First-principles data

1. gas-phase reaction Hf(iPr)4 → HfH(iPr)3 + propene: transition-state theory on ωB97M-V//PBE0-D3(BJ) (remark: not checked against measurements; the saddle lies below the separated products) log10 of the high-pressure rate constant in s⁻¹ (200 °C) -0.1, log10 of the high-pressure rate constant in s⁻¹ (300 °C) 2.1, log10 of the high-pressure rate constant in s⁻¹ (400 °C) 3.7